Computed values

At the r2SCAN level, Co13Pt3 intermetallic (space group P-6m2, No. 187) shows a states at Fermi level with spin-orbit coupling of 0.83 per eV per atom and a cohesive energy with spin-orbit coupling of 4.77 eV/atom.

According to r2SCAN, Sr2ScAu3Sn4 intermetallic (space group P-4m2, No. 115) has a states at Fermi level with spin-orbit coupling of 0.33 per eV per atom.

At the r2SCAN level, WRh8 intermetallic (space group I4/mmm, No. 139) shows a states at Fermi level with spin-orbit coupling of 0.96 per eV per atom and a cohesive energy with spin-orbit coupling of 5.66 eV/atom.

According to r2SCAN, Ta4NbMo intermetallic (space group C2/m, No. 12) has a states at Fermi level with spin-orbit coupling of 1.10 per eV per atom.

According to r2SCAN, Hf3NbGa2 intermetallic (space group Cmmm, No. 65) has a states at Fermi level with spin-orbit coupling of 0.68 per eV per atom.

According to r2SCAN, La3Ir2Ga4 (space group C2/m) has a states at Fermi level with spin-orbit coupling of 0.67 per eV per atom.

At the r2SCAN level, Hf7B6C3 (space group Cmmm) shows a states at Fermi level with spin-orbit coupling of 0.20 per eV per atom and a cohesive energy with spin-orbit coupling of 7.38 eV/atom.

At the r2SCAN level, ScPd2Sb (scandium palladium antimonide) (space group I4/mmm, No. 139) shows a states at Fermi level with spin-orbit coupling of 0.19 per eV per atom.